DFT results

* W(110) (clean surface), reaction HfCp2Cl2 → C10H9Cl2Hf* + H* (by C-H scission; HfCp2Cl2 = dichlorobis(cyclopentadienyl)hafnium) at a full inhibitor layer of aniline (bound by aniline → C6H6N* + ½ H2; 2.7 per nm²), 1.48 nm² surface unit cell: optB88-vdW//r2SCAN+rVV10 (remark: not checked against measurements) energy of the transition state with respect to the separated reactants 0.96 eV, activation barrier from the adsorbed state 1.98 eV, ΔE_TS, inhibited minus uninhibited surface, each at its best site 2.49 eV, E(adsorbed products) − E(separated reactants) -0.24 eV
* Ru(0001) (clean surface), reaction HfCp(NMe2)3 → Hf(C5H5)(NMe2)2* + NMe2* (HfCp(NMe2)3 = (cyclopentadienyl)tris(dimethylamido)hafnium) at a full inhibitor layer of benzenethiol (bound by PhSH → C6H5S* + ½ H2; 1.9 per nm²), 1.57 nm² surface unit cell: r2SCAN+rVV10 (remark: not checked against measurements; the inhibitors move aside, over an unknown barrier) energy of the transition state with respect to the separated reactants 1.25 eV, activation barrier from the adsorbed state 2.17 eV, ΔE_TS, inhibited minus uninhibited surface, each at its best site 3.74 eV, E(adsorbed products) − E(separated reactants) 0.06 eV
* amorphous SiO2 with 4.1 OH per nm², reaction O-H* + Si(NCO)4 → O-Si(NCO)3* + HNCO at a full inhibitor layer of (dimethylamino)trimethylsilane (bound by SiMe3(NMe2) + H* → SiC3H9* + C2H7N; 2.8 per nm²), 1.45 nm² cell: rev-vdW-DF2//r2SCAN+rVV10 (remark: not checked against measurements; one patch of a glass that a learned potential made; the slab has a lower form) energy of the transition state with respect to the separated reactants 2.07 eV, activation barrier from the adsorbed state 2.67 eV, ΔE_TS, inhibited minus uninhibited surface, each at its best site 1.75 eV, E(adsorbed products) − E(separated reactants) 0.19 eV, net reaction energy with reactants and products at infinite separation 0.49 eV
* bare TiN(100) surface, reaction Si2Cl6 → Si(SiCl3)Cl2* + Cl* at a full inhibitor layer of aniline (bound by aniline → C6H6N* + ½ H2; 4.5 per nm²), less one molecule per cell,, 1.78 nm² surface unit cell: rev-vdW-DF2//r2SCAN+rVV10 (remark: not checked against measurements; from a constrained structure, not a true saddle; the top may be a constrained point on the way into the layer) energy of the transition state with respect to the separated reactants 0.23 eV, ΔE_TS, inhibited minus uninhibited surface, each at its best site 2.84 eV
* amorphous HfO2 with 6.7 OH per nm², reaction O-H* + Hf(NEtMe)4 → O-Hf(NEtMe)3* + HNEtMe (Hf(NEtMe)4 = tetrakis(ethylmethylamido)hafnium) at a full inhibitor layer of ethanol (bound by EtOH + OH* → C2H5O* + H2O; 5.9 per nm²), 1.19 nm² cell: ωB97M-V//r2SCAN+rVV10 (remark: not checked against measurements; a lower path may exist; from a constrained structure, not a true saddle; one patch of a glass that a learned potential made) energy of the transition state with respect to the separated reactants 3.98 eV, ΔE_TS, inhibited minus uninhibited surface, each at its best site 6.23 eV
* hydroxylated wurtzite ZnO(0001), with 5.6 bridging OH per nm², reaction HfCl4 → HfCl3* + Cl* at a full inhibitor layer of (dimethylamino)trimethylsilane (bound by SiMe3(NMe2) + H* → SiC3H9* + C2H7N; 2.8 per nm²), 1.44 nm² cell: ωB97M-V//r2SCAN+rVV10 (remark: not checked against measurements; the polar slab has an unscreened field) energy of the transition state with respect to the separated reactants 0.50 eV, activation barrier from the adsorbed state 0.87 eV
* bare Cu(100), reaction Ru(EtCp)2 → Ru(EtCp)* + EtCp* (Ru(EtCp)2 = bis(ethylcyclopentadienyl)ruthenium), 1.01 nm² cell: RPBE//r2SCAN+rVV10 (remark: r2SCAN+rVV10 missed its lab check on barriers) energy of the transition state with respect to the separated reactants 3.25 eV
* amorphous Si3N4 with 4.3 NH2 and 4.3 NH per nm², reaction N-H* + MoCl5 → N-MoCl4* + HCl at a full inhibitor layer of butyltrihydroxysilane (bound by Si(nBu)(OH)3 + NH2* → SiC4H11O3* + NH3; 3.4 per nm²), 1.16 nm² cell: optB88-vdW//r2SCAN+rVV10 (remark: not checked against measurements; a higher saddle may lie on the way; from a constrained structure, not a true saddle; its edge-sharing tetrahedra may be unusually reactive; one patch of a glass that a learned potential made; the slab has a lower form) energy of the transition state with respect to the separated reactants 2.24 eV, ΔE_TS, inhibited minus uninhibited surface, each at its best site 3.26 eV
* amorphous Al2O3 with 7.2 OH/nm², reaction O-H* + MoO2Cl2 → O-MoO2Cl* + HCl at a full inhibitor layer of butylsilane (bound by SiH3(nBu) + H* → SiC4H11* + H2; 2.7 per nm²), less one molecule per cell,, 1.11 nm² surface unit cell: HSE06-D3(BJ)//r2SCAN+rVV10 (remark: not checked against measurements; a higher saddle may lie on the way; an unconfirmed saddle; one patch of a glass that a learned potential made; the slab has a lower form) energy of the transition state with respect to the separated reactants -0.41 eV, activation barrier from the adsorbed state 0.50 eV
* Mo(110) (clean surface), reaction [C5H4N]* + MoO2Cl2 → Cl* + [C5H4N]MoO2Cl* at a full inhibitor layer of pyridine (bound by pyridine → C5H4N* + ½ H2; 4.6 per nm²), 1.54 nm² surface unit cell: rev-vdW-DF2//r2SCAN+rVV10 (remark: not checked against measurements; from a constrained structure, not a true saddle) energy of the transition state with respect to the separated reactants 0.27 eV